HSE06 ΔSCF on r2SCAN+rVV10 geometries gives an N atom (in a molecule with no bond to the surface; bonded to C and Mo; one of 2 alike) of intact adsorbed Mo(NtBu)2(NMe2)2 on NH₂/NH-terminated β-Si₃N₄(0001) with 6.0 NH₂ nm⁻² and 6.0 NH nm⁻² (surface concentration Γ = 0.67 nm⁻²) (remark: its lab check passed, but had no case like this) a N 1s binding energy (referenced to the vacuum level of the adsorbate-free surface, calibrated to one measured line) of 401.62 eV and a ΔEB(N 1s) relative to the substrate line of 1.18 eV.